Simulation summary

- Zn<sub>0.75</sub>In<sub>0.17</sub>Sn<sub>0.08</sub>O<sub>1.165</sub> glass: DFT (r2SCAN) (remark: a learned potential made the glass) static dielectric constant 14.3
- Al<sub>2</sub>O<sub>3</sub>-P<sub>2</sub>O<sub>5</sub>-B<sub>2</sub>O<sub>3</sub> glass (24 mol% P<sub>2</sub>O<sub>5</sub> and 11 mol% B<sub>2</sub>O<sub>3</sub>, balance Al<sub>2</sub>O<sub>3</sub>): DFT (r2SCAN) (remark: a learned potential made the glass) static dielectric constant 6.18
- amorphous Fe64B26Ni10: DFT (r2SCAN) (remark: a learned potential made the glass) density 7.359 g/cm³, mean coordination 12.1, mean bond length 2.429 Å, formation energy -0.0183 eV/atom
- GeO<sub>2</sub>-Ga<sub>2</sub>O<sub>3</sub>-ZnO glass (14.3 mol% Ga<sub>2</sub>O<sub>3</sub> and 12.6 mol% ZnO, balance GeO<sub>2</sub>): r2SCAN with HSE06's shift (remark: a learned potential made the glass) theoretical Tauc gap 3.79 eV, refractive index at 633 nm 1.785
- Sb<sub>56</sub>Te<sub>31</sub>In<sub>13</sub> glass: r2SCAN+rVV10 (remark: a learned potential made the glass) density 6.116 g/cm³, Young's modulus 30.1 GPa, mean coordination 3.06, mean bond length 2.908 Å, formation energy -0.00641 eV/atom
- amorphous Hf72Al22Zr6 oxynitride with 6% N: r2SCAN with HSE06's shift (remark: a learned potential made the glass) theoretical Tauc gap 4.72 eV, refractive index at 633 nm 2.078
- Ta<sub>2</sub>O<sub>5</sub>-La<sub>2</sub>O<sub>3</sub> glass (39 mol% La<sub>2</sub>O<sub>3</sub>, balance Ta<sub>2</sub>O<sub>5</sub>): r2SCAN+rVV10 (remark: a learned potential made the glass) density 7.296 g/cm³, Young's modulus 87.5 GPa, mean coordination of the cations 6.35, mean bond length 2.210 Å, formation energy -3.35 eV/atom
- amorphous Ge22Sb22Te32Se24: r2SCAN+rVV10 (remark: a learned potential made the glass) density 5.305 g/cm³, Young's modulus 20.2 GPa, mean coordination 2.77, mean bond length 2.683 Å, formation energy -0.0504 eV/atom
- LaO<sub>1.04</sub>N<sub>0.31</sub> glass: r2SCAN+rVV10 (remark: a learned potential made the glass) density 6.081 g/cm³, Young's modulus 70.7 GPa, mean coordination of the cations 5.74, mean bond length 2.451 Å, formation energy -3.06 eV/atom
- SiO<sub>2</sub>-La<sub>2</sub>O<sub>3</sub>-GeO<sub>2</sub> glass (22.7 mol% La<sub>2</sub>O<sub>3</sub> and 7.4 mol% GeO<sub>2</sub>, balance SiO<sub>2</sub>): DFT (r2SCAN) (remark: a learned potential made the glass) static dielectric constant 11.0
- amorphous As24Ga6Te70: hybrid DFT (HSE06) (remark: a learned potential made the glass) theoretical gap without tail states 1.26 eV
- Se<sub>73</sub>As<sub>27</sub> glass: r2SCAN+D3 (remark: a learned potential made the glass) theoretical gap without tail states 1.63 eV
- Y<sub>2</sub>O<sub>3</sub>/La<sub>2</sub>O<sub>3</sub>-doped HfO<sub>2</sub> glass (10.2 mol% Y<sub>2</sub>O<sub>3</sub> and 3.4 mol% La<sub>2</sub>O<sub>3</sub>): DFT (r2SCAN) (remark: a learned potential made the glass) static dielectric constant 20.1
- Hf<sub>0.77</sub>Al<sub>0.23</sub>O<sub>1.44</sub>N<sub>0.3</sub> glass: DFT (r2SCAN) (remark: a learned potential made the glass) static dielectric constant 19.4
- Se<sub>67</sub>Sb<sub>33</sub> glass: r2SCAN+rVV10 (remark: a learned potential made the glass) density 5.111 g/cm³, Young's modulus 19.5 GPa, mean coordination 2.51, mean bond length 2.619 Å, formation energy -0.131 eV/atom
- La<sub>2</sub>O<sub>3</sub>-Al<sub>2</sub>O<sub>3</sub>-ZrO<sub>2</sub>-HfO<sub>2</sub> glass (31.7 mol% ZrO<sub>2</sub>, 19 mol% Al<sub>2</sub>O<sub>3</sub> and 9.5 mol% HfO<sub>2</sub>, balance La<sub>2</sub>O<sub>3</sub>): DFT (r2SCAN) (remark: a learned potential made the glass) static dielectric constant 20.2
- Si<sub>0.27</sub>C<sub>0.67</sub>N<sub>0.06</sub> glass (2.169 g/cm3): r2SCAN+rVV10 (remark: a learned potential made the glass) Young's modulus 174 GPa, mean coordination 3.33, mean bond length 1.723 Å, formation energy 0.409 eV/atom, pressure -5.4 GPa
- ZrO<sub>2</sub>-TiO<sub>2</sub>-BaO glass (35 mol% TiO<sub>2</sub> and 15 mol% BaO, balance ZrO<sub>2</sub>): r2SCAN+rVV10 (remark: a learned potential made the glass) density 4.900 g/cm³, Young's modulus 99.3 GPa, mean coordination of the cations 6.32, mean bond length 2.200 Å, formation energy -3.52 eV/atom
- amorphous Y94Nb6 oxide: DFT (r2SCAN) (remark: a learned potential made the glass) static dielectric constant 18.6
- Bi<sub>2</sub>O<sub>3</sub>-TiO<sub>2</sub> glass (44.9 mol% Bi<sub>2</sub>O<sub>3</sub>, balance TiO<sub>2</sub>): r2SCAN+rVV10 (remark: a learned potential made the glass) density 7.330 g/cm³, Young's modulus 70.2 GPa, mean coordination of the cations 5.62, mean bond length 2.182 Å, formation energy -2.18 eV/atom
- Te<sub>34</sub>Ge<sub>33</sub>Se<sub>33</sub> glass: r2SCAN with HSE06's shift (remark: a learned potential made the glass; this method failed a lab check: Tauc gap, between like materials) theoretical Tauc gap 0.890 eV
- Ta<sub>2</sub>O<sub>5</sub>-ZrO<sub>2</sub>-Al<sub>2</sub>O<sub>3</sub>-La<sub>2</sub>O<sub>3</sub> glass (27.2 mol% Ta<sub>2</sub>O<sub>5</sub>, 18.4 mol% Al<sub>2</sub>O<sub>3</sub> and 14.4 mol% La<sub>2</sub>O<sub>3</sub>, balance ZrO<sub>2</sub>): r2SCAN with HSE06's shift (remark: a learned potential made the glass) theoretical Tauc gap 5.07 eV, refractive index at 633 nm 2.031
- TiO<sub>2</sub>/MgO-doped SiO<sub>2</sub> glass (7 mol% TiO<sub>2</sub> and 6 mol% MgO): DFT (r2SCAN) (remark: a learned potential made the glass) formation energy -2.921 eV/atom
- Al<sub>2</sub>O<sub>3</sub>-TiO<sub>2</sub>-Y<sub>2</sub>O<sub>3</sub> glass (38.7 mol% TiO<sub>2</sub> and 13.7 mol% Y<sub>2</sub>O<sub>3</sub>, balance Al<sub>2</sub>O<sub>3</sub>): r2SCAN with HSE06's shift (remark: a learned potential made the glass) theoretical Tauc gap 4.37 eV, refractive index at 633 nm 1.902
- La<sub>2</sub>O<sub>3</sub>-TiO<sub>2</sub> glass (43.9 mol% La<sub>2</sub>O<sub>3</sub>, balance TiO<sub>2</sub>): r2SCAN+rVV10 (remark: a learned potential made the glass) density 5.553 g/cm³, Young's modulus 93.5 GPa, mean coordination of the cations 6.48, mean bond length 2.316 Å, formation energy -3.64 eV/atom
- HfO<sub>1.77</sub>N<sub>0.15</sub> glass: r2SCAN+rVV10 (remark: a learned potential made the glass) density 9.688 g/cm³, Young's modulus 162 GPa, mean coordination of the cations 6.39, mean bond length 2.113 Å, formation energy -3.56 eV/atom
- SnO<sub>2</sub>-In<sub>2</sub>O<sub>3</sub>-Al<sub>2</sub>O<sub>3</sub>-SiO<sub>2</sub> glass (21.5 mol% In<sub>2</sub>O<sub>3</sub>, 10.1 mol% SiO<sub>2</sub> and 5.1 mol% Al<sub>2</sub>O<sub>3</sub>, balance SnO<sub>2</sub>): r2SCAN with HSE06's shift (remark: a learned potential made the glass) refractive index at 633 nm 2.014
- amorphous Zr21Si10Te69 oxide: r2SCAN+rVV10 (remark: a learned potential made the glass) density 5.070 g/cm³, Young's modulus 54.6 GPa, mean coordination of the cations 4.42, mean bond length 1.971 Å, formation energy -1.81 eV/atom
- Al<sub>2</sub>O<sub>3</sub>-doped SiO<sub>2</sub> glass (22.7 mol% Al<sub>2</sub>O<sub>3</sub>): hybrid DFT (HSE06) (remark: a learned potential made the glass) theoretical gap with tail states 5.97 eV
- Si<sub>0.42</sub>Al<sub>0.23</sub>Mg<sub>0.23</sub>Sr<sub>0.12</sub>O<sub>0.7</sub>N<sub>0.55</sub> glass: r2SCAN with HSE06's shift (remark: a learned potential made the glass) theoretical Tauc gap 4.66 eV, refractive index at 633 nm 1.812
- B<sub>0.3</sub>C<sub>0.4</sub>N<sub>0.3</sub> glass (3.587 g/cm3): r2SCAN+rVV10 (remark: a learned potential made the glass) Young's modulus 836 GPa, mean coordination 3.92, mean bond length 1.516 Å, formation energy 0.00786 eV/atom, pressure 48 GPa
- Al<sub>2</sub>O<sub>3</sub>-doped ZrO<sub>2</sub> glass (16.3 mol% Al<sub>2</sub>O<sub>3</sub>): DFT (r2SCAN) (remark: a learned potential made the glass) static dielectric constant 20.2